DFT results

Task: estimate the HISS result for tetragonal Sc3Rh2Pt in P4/mmm (remark: without LO-TO splitting).
Answer: top optical phonon 302 cm⁻¹

Task: estimate the DFT (PBEsol) result for Li2UO3 in C2/m (remark: without LO-TO splitting).
Answer: top optical phonon 550 cm⁻¹